Calculated properties

lithium nitrate in R3m, no. 160; PBE+D3(BJ); conduction-band effective mass 2.64 m₀
gamma-cuprous bromide in F-43m, no. 216, +2% biaxial strain in (111), no Poisson relaxation; PBE; conduction-band effective mass 0.12 m₀; vs measured: unstrained CuBr (cubic (Td), F-43m): electron mass = 0.25 m_e (single crystal)
Ga5AlP4As2 in P3m1; WC; conduction-band effective mass 0.21 m₀
Mg2TiO4 in P4122, -1.5% biaxial strain in the (001) plane; AM05; conduction-band effective mass 4.31 m₀
ordered Hf$_{0.25}$Ti$_{0.75}$O$_2$ in Cmmm, no. 65; GFN1-xTB (tight binding) (remark: doubtful); conduction-band effective mass 1.40 m₀
Na$_5$LiS$_6$ in Amm2, no. 38; r2SCAN; conduction-band effective mass 0.38 m₀
ordered Si$_{0.5}$Ge$_{0.5}$ in Pmm2, no. 25; rev-vdW-DF2 (remark: doubtful); conduction-band effective mass 0.32 m₀
K2Te in Fm-3m; WC; conduction-band effective mass 0.30 m₀
ordered Zr$_{0.25}$Ti$_{0.75}$O$_2$ in P2/m, no. 10, biaxially strained by +3% in the (100) plane; PBE; conduction-band effective mass 1.01 m₀
SrScCuS$_3$ in Cmcm, no. 63, at the lattice parameters of SrLuCuS$_3$; PBE; conduction-band effective mass 0.80 m₀
BaPb$_2$As$_2$O$_8$ in P1, no. 1, biaxially strained by -1% in the (010) plane; PBE; conduction-band effective mass 0.52 m₀
Pb$_3$ZrTi$_2$O$_9$ in Pm, no. 6, biaxially strained by +1.6% in the (010) plane; PBE (remark: doubtful); conduction-band effective mass 1.27 m₀
ordered Mg$_{0.5}$Zn$_{0.5}$SnO$_3$ in R3, no. 146, biaxially strained by -1.5% in the (0001) plane; PBEsol; conduction-band effective mass 0.25 m₀
GaAlO$_3$ in Cm, no. 8, biaxially strained by +1% in the (100) plane; BLYP+D3(BJ); conduction-band effective mass 0.32 m₀
Li$_2$Co$_3$NbO$_8$ in R-3m, no. 166, uniaxial [1-100] strain of -3%, laterally clamped; PBE; conduction-band effective mass 1.21 m₀
α-quartz SiO2 in P3221, +2.4% biaxial strain in the (0001) plane, other dimensions held; r2SCAN; conduction-band effective mass 0.51 m₀; vs measured: SiO2 (amorphous): electron mass = 0.5 m_e (film, tunnelling effective mass, thermally grown thin oxide, Fowler-Nordheim tunnelling)
α-aluminium oxide in R-3c, no. 167, -3.6% biaxial strain in (0001), no Poisson relaxation; PBEsol; conduction-band effective mass 0.41 m₀
Cu$_3$TeS$_3$Cl in R3m, no. 160, biaxially strained by +1% in the (11-20) plane; PBE; conduction-band effective mass 0.39 m₀
SnSi3O8 in C2; LAK; conduction-band effective mass 0.65 m₀
Tl$_4$Au$_6$S$_5$ in P31m, no. 157; PBEsol; conduction-band effective mass 0.27 m₀
ordered W$_{0.25}$Mo$_{0.75}$S$_{1.5}$Se$_{0.5}$ in P-6m2, no. 187, ε_[11-20] = +1.5%, uniaxial; PBE+D3(BJ) (remark: doubtful); conduction-band effective mass 0.66 m₀
LuScSi$_2$Se$_7$ in C2, no. 5, at p = 8 GPa; TPSS; conduction-band effective mass 0.44 m₀
ordered PbSe$_{0.5}$Te$_{0.5}$, 2D slab; LDA; conduction-band effective mass 0.15 m₀
tetragonal barium dioxide, ε_[100] = +2%, uniaxial; optB88-vdW; conduction-band effective mass 0.57 m₀